WC (P-6m2), Co solute, rich limits set by the pure elements or spontaneous vacancies, ignoring other compounds
functional: RPBE on r2SCAN geometries
remark: not checked against measurements
activation energy for interstitial diffusion at equilibrium under W-rich conditions, referenced to the most stable site: 6.01 eV
activation energy for interstitial diffusion at equilibrium under C-rich conditions, referenced to the most stable site: 6.42 eV

W₂C (P-31m), Mo solute, rich limits set by the pure elements or spontaneous vacancies, ignoring other compounds
functional: RPBE on r2SCAN geometries
remark: not checked against measurements
activation energy for interstitial diffusion at equilibrium under W-rich conditions, referenced to the most stable site: 6.86 eV
activation energy for interstitial diffusion at equilibrium under C-rich conditions, referenced to the most stable site: 6.91 eV